r²SCAN+rVV10 predicts that the 121Sb Mössbauer spectrum of AgSb3 (space group R-3m) has an average isomer shift relative to InSb of -2.26 mm/s.

r2SCAN meta-GGA gives RbBa3SbO6 (space group R-3c) an effective mass of electrons of 0.44 m0.

r2SCAN meta-GGA gives Mg3Ag12Zn (space group P4/mmm) a Drude plasma frequency of 8.01 eV, an rms electron group velocity at EF of 12.4 ×10⁵ m/s, a λ × ρ0 of 9.88 ×10⁻¹⁶ Ω m², a lowest plasma frequency ωp of 7.70 eV, an ωp,max of 8.16 eV and a ρ × λ (best axis) of 9.57 ×10⁻¹⁶ Ω m².

r2SCAN meta-GGA gives Pd6AuAl (space group P4/mmm) a palladium 4d density of states at the Fermi energy per eV per palladium atom of 0.97, a gold 5d density of states at the Fermi energy per eV per gold atom of 0.20 and an aluminum 3p density of states at the Fermi energy per eV per aluminum atom of 0.18.

r²SCAN+rVV10 shifted to the HSE06 gap gives CsK3ZnBi2 (space group P63/mmc) a n∞ of 2.64, an electronic dielectric constant of 6.95, a refractive index n (λ = 589 nm) of 3.35, a birefringence in the long-wavelength limit of 0.689, a birefringence at a wavelength of 589 nm of 1.350 and an optical absorption edge at 1 μm⁻¹ (direct transitions only) of 1.60 eV.

r2SCAN meta-GGA predicts that YBi2O4Br (space group P4/mmm) has an effective mass of electrons of 0.27 m0.

r2SCAN meta-GGA gives CaHfF6 (space group Cmme) a 5d orbital population per Hf atom (occupied states) of 1.4, an occupied Hf 5d band center relative to the valence band maximum of -2.96 eV, a 2p orbital population per F atom (occupied states) of 5.6 and an occupied F 2p band center relative to the valence band maximum of -1.74 eV.

HSE06 hybrid DFT gives NaNpSe2 (space group R-3m) a calculated band gap Eg of 1.2 eV.